Within r²SCAN, NbRh<sub>4</sub>Ga<sub>5</sub> (P4/mmm) is found to have an electron occupation of the 4p subshell per gallium atom of 2.0 and a DOS-weighted average of E − E<sub>F</sub> over occupied Ga 4p states of -4.62 eV.

Within r²SCAN, WNiRhIr (I-4m2) is found to have an electron occupation of the 5d subshell per tungsten atom of 4.8, a DOS-weighted average of E − E<sub>F</sub> over occupied W 5d states of -3.52 eV, an electron occupation of the 3d subshell per nickel atom of 8.8, a DOS-weighted average of E − E<sub>F</sub> over occupied Ni 3d states of -1.83 eV, an electron occupation of the 4d subshell per rhodium atom of 8.2 and a DOS-weighted average of E − E<sub>F</sub> over occupied Rh 4d states of -3.28 eV.

Sc<sub>4</sub>PdCu<sub>2</sub>In (R-3m) was studied in r²SCAN, where its electron occupation of the 5s subshell per indium atom equals 1.3, its DOS-weighted average of E − E<sub>F</sub> over occupied In 5s states equals -6.15 eV, its electron occupation of the 5p subshell per indium atom equals 2.9 and its DOS-weighted average of E − E<sub>F</sub> over occupied In 5p states equals -2.36 eV.

Ca2RhIr3Si4 (P-4m2) was studied in r²SCAN, where its electron occupation of the 4d subshell per rhodium atom equals 8.5, its DOS-weighted average of E − E<sub>F</sub> over occupied Rh 4d states equals -3.28 eV, its electron occupation of the 5d subshell per iridium atom equals 8.3, its DOS-weighted average of E − E<sub>F</sub> over occupied Ir 5d states equals -3.47 eV, its electron occupation of the 3p subshell per silicon atom equals 2.9 and its DOS-weighted average of E − E<sub>F</sub> over occupied Si 3p states equals -4.23 eV.

K2LiTlSb2 (Ibam) was studied in r2SCAN+rVV10, where its electron occupation of the 3p subshell per potassium atom equals 6.0, its DOS-weighted average of E − E<sub>F</sub> over occupied K 3p states equals -14.79 eV, its electron occupation of the 6s subshell per thallium atom equals 1.3, its DOS-weighted average of E − E<sub>F</sub> over occupied Tl 6s states equals -6.62 eV, its electron occupation of the 6p subshell per thallium atom equals 1.9 and its electron occupation of the 5s subshell per antimony atom equals 1.7.

Within r²SCAN, YSc2NiCu2Al3 (Amm2) is found to have an electron occupation of the 4d subshell per yttrium atom of 2.3, a DOS-weighted average of E − E<sub>F</sub> over occupied Y 4d states of -2.10 eV, an electron occupation of the 3d subshell per scandium atom of 1.8, a DOS-weighted average of E − E<sub>F</sub> over occupied Sc 3d states of -1.74 eV, an electron occupation of the 3d subshell per nickel atom of 8.9 and a DOS-weighted average of E − E<sub>F</sub> over occupied Ni 3d states of -2.03 eV.

Within r2SCAN+rVV10, TlUSe<sub>2</sub>Cl (P2<sub>1</sub>/m) is found to have an electron occupation of the 4p subshell per selenium atom of 4.4, a selenium 4p band centre (filled states only, valence band top at zero) of -2.48 eV, an electron occupation of the 3p subshell per chlorine atom of 5.3 and a chlorine 3p band centre (filled states only, valence band top at zero) of -3.74 eV.

Na7U5Si4O24 (P-1) was studied in r2SCAN+U, where its electron occupation of the 6d subshell per uranium atom equals 1.6, its uranium 6d band centre (filled states only, valence band top at zero) equals -4.98 eV, its electron occupation of the 5f subshell per uranium atom equals 2.6, its uranium 5f band centre (filled states only, valence band top at zero) equals -2.35 eV, its electron occupation of the 3p subshell per silicon atom equals 0.9 and its silicon 3p band centre (filled states only, valence band top at zero) equals -5.90 eV.

Within r²SCAN, La(CO3)(OH) (P212121) is found to have an electron occupation of the 5d subshell per lanthanum atom of 1.1, a lanthanum 5d band centre (filled states only, valence band top at zero) of -2.75 eV, an electron occupation of the 4f subshell per lanthanum atom of 0.2, a lanthanum 4f band centre (filled states only, valence band top at zero) of -1.49 eV, an electron occupation of the 1s subshell per hydrogen atom of 0.3 and a hydrogen 1s band centre (filled states only, valence band top at zero) of -4.24 eV.

Within r2SCAN+rVV10, CaSn2Bi (P4/mmm) is found to have an electron occupation of the 5s subshell per tin atom of 1.7, a DOS-weighted average of E − E<sub>F</sub> over occupied Sn 5s states of -6.86 eV, an electron occupation of the 5p subshell per tin atom of 2.7, a DOS-weighted average of E − E<sub>F</sub> over occupied Sn 5p states of -2.86 eV, an electron occupation of the 6s subshell per bismuth atom of 1.9 and a DOS-weighted average of E − E<sub>F</sub> over occupied Bi 6s states of -11.07 eV.

Am<sub>8</sub>Sb<sub>3</sub>O<sub>8</sub> (C2/m) was studied in r²SCAN, where its electron occupation of the 5p subshell per antimony atom equals 3.4, its DOS-weighted average of E − E<sub>F</sub> over occupied Sb 5p states equals -1.78 eV, its electron occupation of the 2p subshell per oxygen atom equals 4.7 and its DOS-weighted average of E − E<sub>F</sub> over occupied O 2p states equals -4.56 eV.

IrNb<sub>3</sub>S<sub>8</sub> (C2/m) was studied in r2SCAN+rVV10, where its electron occupation of the 5d subshell per iridium atom equals 7.5, its DOS-weighted average of E − E<sub>F</sub> over occupied Ir 5d states equals -3.86 eV, its electron occupation of the 4d subshell per niobium atom equals 3.9, its electron occupation of the 3p subshell per sulfur atom equals 4.4 and its DOS-weighted average of E − E<sub>F</sub> over occupied S 3p states equals -3.83 eV.